Calculated properties

Within r2SCAN meta-GGA, a (110)-oriented MnNi4 surface (space group I4/m) (top layer half a layer of Ni, then Ni, Ni and Ni) is found to have an E_vac − E_F of 4.46 eV. Within r2SCAN meta-GGA, a (0001)-oriented Ag6MnF12 surface (space group R-3) (top layer 3 F, then 3 F and 3 Ag) is found to have an E_vac − E_F of 6.41 eV. VO3 (space group C2/m) was studied in r²SCAN+rVV10, where its computed E_g equals 0.46 eV. Within r2SCAN meta-GGA, a random solid solution of Cu2Cd0.5Co0.5SnS4 (space group I-42m) is found to have a formation energy from the elements of -0.49 eV/atom.